Computed values

ordered Hf0.5Zr0.5O2 in No. 4, Re substituting for Zr, ordered phase of the alloy
functional: DD-RSH-CAM
PL FWHM (300 K, hole capture, initial charge 0): 0.76 eV

H_i in a-In-Hf-Zn-O (In:Hf:Zn = 3:1:2), structure 6, 145 atoms per cell
functional: HSE06 + transition-state theory with r²SCAN prefactors
remark: a learned potential made the glass; the activation energy is too high, to judge by measurements on In-Ga-Zn oxides; corrected for the glass's own relaxation
base-10 logarithm of the defect diffusivity in cm²/s at 100 °C, Fermi energy at the conduction band edge, with trapping at charge -1: -23.4
base-10 logarithm of the defect diffusivity in cm²/s at 200 °C, Fermi energy at the conduction band edge, with trapping at charge -1: -18.6
base-10 logarithm of the defect diffusivity in cm²/s at 300 °C, Fermi energy at the conduction band edge, with trapping at charge -1: -15.5
base-10 logarithm of the defect diffusivity in cm²/s at 400 °C, Fermi energy at the conduction band edge, with trapping at charge -1: -13.4

a-InZnO (In:Zn = 2:1), O atom (bonded to 2 In and 2 Zn; 2.94 Å from the defect) at an O vacancy holding two H (charge 0; as two H on metals; the missing O was bonded to 3 In and 1 Zn; nearest metals In at 2.0 Å, In at 2.1 Å, In at 2.4 Å, Zn at 2.7 Å and In at 3.3 Å)
functional: DFT (r2SCAN)
remark: not checked against measurements; a learned potential made the glass; with the core hole its sign may differ
initial-state O 1s core-level binding energy shift relative to the O average in the defect-free film: -0.12 eV
initial-state O 1s core-level shift (CLS) from the same atom's binding energy in the pristine structure: -0.04 eV

bare W(110), band of the C-H stretch of CH bonded to two C and two W (mixed with the C-H stretch of CH bonded to two C and W; 2 modes per cell) at the reacting site after the step RuCp2 → Ru(C5H5)* + C5H5*, 1.1 nm² cell
functional: rev-vdW-DF2
remark: not checked against measurements; the product may have lower forms
IR intensity per cell with the field normal to the surface: 0.1 km/mol

corundum (alumina), Ga substituting for Al adjacent to Ga substituting for Al, charge +1, spin 1/2, about C1 symmetry, nucleus: O with 2 Al at 1.86 to 1.91 Å and 1 Ga at 2.15 Å, with the most spin
functional: PBEsol on HSE06 geometries
¹⁷O isotropic hyperfine coupling constant: -23.4 MHz
uniaxial hyperfine constant b of the oxygen-17 nucleus (A∥ = a + 2b): -68.6 MHz
¹⁷O quadrupolar coupling constant CQ: -6.82 MHz
net spin within the atom's Voronoi cell: 0.444 electrons

the reaction Al(CH3)ClI* → Al(CH3)I* + Cl* on Al/Cu-terminated η2-CuAl(001) (axes b < c < a)
functional: optB88-vdW//rev-vdW-DF2
remark: the same calculation in rev-vdW-DF2 missed its lab check
activation energy from the adsorbed reactant: 0.34 eV
transition-state level on the energy profile, with the gas-phase reactant as zero: -1.87 eV

diamond cubic Si in Fd-3m, Au on Si's site next to Te on Si's site, in its lowest form at each charge
functional: DD-r²SCAN
remark: the spin is unsure
ΔV_rel (q = +1, EF = EV): 16.0 Å^3
V_rel (q = +1, EF = CBM): 13.3 Å^3
min. slope of formation energy vs. (001) biaxial tensile strain across orientational variants of the defect, q = +1, EF = VBM: -216 meV/%
upper bound over defect orientations of the formation energy change per unit tensile biaxial strain in the (001) plane, charge +1, Fermi level at VBM: -80 meV/%
lowest slope of formation energy vs. tensile strain among defect orientations, uniaxial stress along [110], charge +1, Fermi level at the valence band maximum: -136 meV/%
max ∂E_form/∂ε for [110] uniaxial stress, tension positive, maximum taken over orientations, charge state q = +1, εF = VBM: 16 meV/%

zirconium disilicide in No. 63, Os interstitial
functional: DFT (r2SCAN)
remark: not checked against measurements
solution energy of Os relative to bulk Os: -0.45 eV